DFT results

amorphous InGaZnO4 (cooled at 270 K/ps), O atom (neighbours Ga at 1.82 Å (which has 4 O), Ga at 1.87 Å (5 O), In at 2.17 Å (6 O)), defect-free, quenched sample 2, rearranged to a lower form, 1 eV broadening, energy scale calibrated to ZnO's measured peak / r2SCAN with half a core hole (remark: not checked against measurements; a learned potential made the glass) / O K-edge XANES peak height (absolute cross section, peak 1 of 2): 1.33 Mb / peak absorption cross section at the oxygen K edge (2nd peak out of 2): 0.54 Mb